First-principles data

β-Si<sub>3</sub>N<sub>4</sub>(0001) with surface densities of 6.0 nm⁻² for NH<sub>2</sub> and 6.0 nm⁻² for NH, band of the C-H stretch of CH bonded to two C and Ru (4 modes per cell) at the reacting site after the step N-H* + Ru(EtCp)(dmpd) → N-Ru(EtCp)* + Hdmpd (dmpd = 2,4-dimethylpentadienyl), cell area 1.5 nm² by r2SCAN+rVV10 (remark: such values missed their lab check in r2SCAN+rVV10; the product may have lower forms) → harmonic band position averaged over modes with intensities as weights 3196 cm-1, anharmonic frequency (Morse estimate) 3067 cm-1, vibrational wavenumber in the harmonic approximation with hydrogen exchanged for deuterium 2367 cm-1
gas-phase dissociative electron attachment e⁻ + SbCl2(OtBu) → SbCl2 + OtBu⁻ by CCSD(T)//ωB97X-D3(BJ) (remark: not checked against measurements) → thermodynamic threshold (T = 0 K) 1.37 eV
HfSi2 [Cmcm], free-standing 0.58 nm diameter [001] nanowire, 6 atoms per repeat, as Hf2Si4, 300 K, current along the wire by PBEsol + non-self-consistent spin-orbit coupling on rescaled r2SCAN geometries (remark: not checked against measurements) → conductance in the ballistic limit 4.31 G₀, ballistic electrical conductance divided by cross-section area 1.27 ×10¹⁵ S/m², ratio of ballistic conductance per cross-sectional area to that of the bulk 3.05, fraction of bulk conductivity at the same constant scattering time 2.18
vapor-phase conversion of AlH(CH<sub>3</sub>)<sub>2</sub> to Al(N(CH<sub>3</sub>)<sub>2</sub>)(CH<sub>3</sub>)<sub>2</sub> by protonolysis with HN(CH<sub>3</sub>)<sub>2</sub> (byproduct H<sub>2</sub>) by ωB97X-D3(BJ) → d(Al–N) of the new bond in the first product 1.78 angstrom, first-product Mayer bond order for the newly created Al–N bond 1.14, Hirshfeld partial charge on the Al atom of the first product 0.57 e, second-product H–H separation for the newly formed bond 0.76 angstrom, bond order (Mayer) of the H-H bond created in the second product 1.00